First-principles data

Q: What does TM give for rhombohedral ordered Sc₀.₅Ga₀.₅N (No. 166) (+1% axial strain in the [0001] direction)?
A: The volume is 10.5 A^3/atom.